crystal  space group  functional  remark  result
TaRb₃F₇  Cm, No. 8  r²SCAN  -  minimum tantalum–fluorine bond distance d_min 2.03 angstrom; minimum rubidium–fluorine bond distance d_min 2.70 angstrom
ZnSc₂S  Cmcm, No. 63  r²SCAN  -  elastic constant C44 54.4 GPa; elastic constant C55 89.0 GPa; elastic constant C66 55.8 GPa
Zn₆Au₅Ag  Cmmm, No. 65  r²SCAN  -  plasma frequency ωp 8.49 eV; rms band velocity at the Fermi level 13.6 ×10⁵ m/s; ρλ 9.57 ×10⁻¹⁶ Ω m²; smallest intraband plasma frequency 8.30 eV; maximum plasma frequency 8.75 eV; resistivity–mean free path product along the best axis 9.07 ×10⁻¹⁶ Ω m²
PtIr₂Fe₃  P4/mmm, No. 123  r²SCAN  -  N(EF) 0.55 per eV per atom
K2Ac2Ti3O10  I4/mmm  r²SCAN  -  me* (∥ ab) 0.47 mₑ
IrYH₆  R-3m, No. 166  r²SCAN  -  bulk/shear modulus ratio 1.75; longitudinal wave velocity 4.59 km s⁻¹; sound velocity vT (shear mode) 2.61 km s⁻¹; average elastic wave velocity vm 2.90 km s⁻¹; Debye characteristic temperature 426 K; κph,min 1.3 W/(m K)
Ag₃Te₂S  Cmcm, No. 63  HSE06  -  calculated band gap Eg 0.00 eV
AuBi₃Se₂  P-3m1, No. 164  HSE06  -  calculated band gap Eg 0.00 eV
Sn₃La₅O  P6₃/mcm, No. 193  r²SCAN  -  plasma frequency ωp 1.70 eV; rms band velocity at the Fermi level 2.66 ×10⁵ m/s; ρλ 47.0 ×10⁻¹⁶ Ω m²; smallest intraband plasma frequency 1.66 eV; maximum plasma frequency 1.78 eV; resistivity–mean free path product along the best axis 37.6 ×10⁻¹⁶ Ω m²
MnCr₄V₃  P4/mmm, No. 123  r²SCAN  -  mean atomic volume 12.9 Å^3/atom
Ir₆MoHf  P4/mmm, No. 123  r²SCAN  metallic, and in good metals electrons carry most of the heat  bulk/shear modulus ratio 1.54; longitudinal wave velocity 5.55 km s⁻¹; sound velocity vT (shear mode) 3.28 km s⁻¹; average elastic wave velocity vm 3.63 km s⁻¹; Debye characteristic temperature 439 K; κph,min 1.1 W/(m K)
Al₇GaBa₂  P-4m2, No. 115  r²SCAN  -  worst-axis resistivity scaling figure of merit ρ0 × λ 80.5 ×10⁻¹⁶ Ω m²